First-principles data

A substitutional Al impurity at the Si site (site 12 of 14) in rhombohedral ordered Ge0.125Si0.875 in No. 160 (1 in 42) was studied in r2SCAN (remark: doubtful), where its substitutional energy equals 0.79 eV.
Within r2SCAN+rVV10, trigonal K2AgCoH6 in No. 164 is found to have a volume of 13.4 Å³ per atom.